Calculated properties

Task: estimate the HSE result for ZrPtRuZn (space group F-43m).
Answer: heat of formation -0.8 eV/atom

Task: estimate the RPA@r2SCAN result for Ir2ZnGa (space group P4/mmm).
Answer: heat of formation -0.4 eV/atom

Task: estimate the optB88-vdW result for Mo$_{2}$RuCu (space group P4mm) (remark: doubtful: it includes the strain energy of another functional's geometry).
Answer: heat of formation 0.2 eV/atom

Task: estimate the HSE result for YScRuAg (space group P4mm).
Answer: heat of formation -0.5 eV/atom

Q: What does GGA-PBEsol give for Mg$_{3}$GeO (space group Imma)?
A: The heat of formation is -1.1 eV/atom.

Task: estimate the DFT-LDA result for HfNb$_{2}$Pt (space group P4$_{2}$/mmc).
Answer: heat of formation -0.5 eV/atom

Task: estimate the vdW-DF result for ordered InP$_{0.25}$Sb$_{0.75}$ (space group P3m1).
Answer: heat of formation -0.1 eV/atom

Task: estimate the GGA-PBEsol result for In$_{2}$Al$_{2}$PAs$_{3}$ (space group P3m1).
Answer: heat of formation -0.3 eV/atom

Q: What does PET-OMAD-S+D3(BJ) (machine-learned potential) give for CsMg$_{2}$Cd$_{2}$As$_{3}$ (space group Pmmm)?
A: The heat of formation is -0.4 eV/atom.

Q: What does HSE give for D03 Mg3Y (space group Fm-3m) (remark: doubtful: it includes the strain energy of another functional's geometry)?
A: The heat of formation is -0.1 eV/atom.

Q: What does GGA-PBEsol give for Ga3AlN3As (space group P3m1)?
A: The heat of formation is -0.3 eV/atom.

Q: What does DFT-LDA give for CdHg$_{2}$In$_{3}$Sb$_{3}$S$_{3}$ (space group Cm) (remark: doubtful: it includes the strain energy of another functional's geometry)?
A: The heat of formation is -0.2 eV/atom.

Q: What does r²SCAN give for Ba$_{2}$Al$_{7}$Si (space group P$\bar{4}$m2)?
A: The heat of formation is -0.3 eV/atom.

Q: What does r²SCAN give for CaSn2Se3 (space group P-3m1)?
A: The heat of formation is -1.0 eV/atom.

Task: estimate the r²SCAN result for MgScPdNi (space group F$\bar{4}$3m).
Answer: heat of formation -0.6 eV/atom

Task: estimate the HSE result for EuLa$_{2}$O$_{4}$I (space group P4/mmm).
Answer: heat of formation -3.1 eV/atom

Task: estimate the r²SCAN result for Ge2SnS2Te (space group P3m1).
Answer: heat of formation -0.2 eV/atom

Q: What does DFT-LDA give for CsBrCl$_{2}$ (space group P6$_{3}$/mmc)?
A: The heat of formation is -1.3 eV/atom.

Q: What does DFT-LDA give for BaCaAu2P2 (space group P-3m1) (remark: doubtful: it includes the strain energy of another functional's geometry)?
A: The heat of formation is -0.9 eV/atom.

Q: What does PET-OMat-S (machine-learned potential) give for Ti$_{2}$Mo$_{2}$N$_{3}$ (space group I4/mmm)?
A: The heat of formation is -1.1 eV/atom.

Task: estimate the MACE-MPA-0 (machine-learned potential) result for Sc2ZnAl3 (space group R-3m).
Answer: heat of formation -0.5 eV/atom

Task: estimate the r2SCAN+rVV10 result for Mn$_{3}$ReGa$_{4}$Si$_{4}$ (space group I4mm) (remark: doubtful: it includes the strain energy of another functional's geometry).
Answer: heat of formation -0.2 eV/atom

Q: What does GGA-PBEsol give for BeZnSe$_{2}$ (space group R$\bar{3}$m)?
A: The heat of formation is -0.3 eV/atom.

Task: estimate the r²SCAN result for Pb2ZnSeTe2 (space group I-4m2).
Answer: heat of formation -0.4 eV/atom